Simulation summary

Co2Ni2Cu3 in Imm2, at 8 GPa; optB88-vdW; D(E) averaged from about 0.2 eV below to about 0.2 eV above EF 1.039 states/eV per atom; spin polarization P close to the Fermi level -67.29 %; maximum local spin moment 1.498 μB
CrGaF6 in R-3; PBEsol; maximum local spin moment 2.701 μB
In₃Ga₂BN₆ in P3m1, trigonal; r2SCAN0; calculated band gap Eg 1.74 eV
Ag₇Zr₆F₃₁ in R3̄, rhombohedral, uniaxial [112̄0] strain of +0.5%; r2SCAN+rVV10+SOC; electron effective mass m* 0.72 m_0
SnO in Pca2₁, orthorhombic, uniaxial [100] strain of +1.5%; r2SCAN+rVV10; direction-averaged hole mass mh (harmonic mean) 0.838 m_0; median photon energy of the optical transitions 4.528 eV; total energy per atom referenced to zero strain 0.465 meV per atom; uniaxial tensile stress (negative in compression) 0.804 GPa
In2Al5P6As in R3m, -0.75% biaxial strain in the (11-20) plane; HSE06; perpendicular strain ε⊥ along the (112̄0) normal 0.490 %
Hf₂IrSi₂ in P4/mbm, tetragonal, +3% shear, axes [100] and [001]; PBEsol; D(E) averaged from about 0.2 eV below to about 0.2 eV above EF 0.414 states/eV per atom; total energy per atom referenced to zero strain 5.897 meV per atom; tangential stress 3.907 GPa
SnMg5Se4Te2 in P3m1; PET-OMat-S (machine-learned potential); volume per atom 31.1 A^3/atom
BiPb₂NbO₆ in Amm2, orthorhombic; MACE-MPA-0 (machine-learned potential); enthalpy of formation -1.77 eV per atom
MgHgZnS₃ in P3m1, trigonal; LDA; direction-averaged hole mass mh (harmonic mean) 0.396 m_0
La₃Ru₂Ge₃ in C2/m, monoclinic, (010)-plane biaxial strain: +1%; PET-OMAD-S (machine-learned potential); volume per atom 22.9 A^3/atom
wolframite-type InNbO₄, (001)-plane biaxial strain: -1%; PET-MAD-S 1.6 (machine-learned potential); total energy per atom referenced to zero strain 2.072 meV per atom; avg. in-plane stress (+ = tension) -2.788 GPa